DFT results

r²SCAN with a full core hole predicts that an O atom (neighbours Zn at 1.90 Å (which has 4 O), Ga at 1.95 Å (5 O), Zn at 1.98 Å (4 O), In at 2.32 Å (6 O)) in a-InGaZnO₄ at a low density of 5.53 g/cm³ (pristine, quenched model 1, 1 eV broadening, energies calibrated against the measured ZnO peak) (remark: such values missed their lab check; a learned potential made the glass) has an onset of the O K-edge absorption (where the cross-section reaches 0.25 Mb) of 532.48 eV, a centroid of the O K-edge absorption (over 528 to 548 eV) of 538.70 eV, a peak energy of the O K-edge absorption (1st of 3 peaks) of 534.5 eV, a peak energy of the O K-edge absorption (2nd of 3 peaks) of 538.9 eV and a peak energy of the O K-edge absorption (3rd of 3 peaks) of 545.8 eV.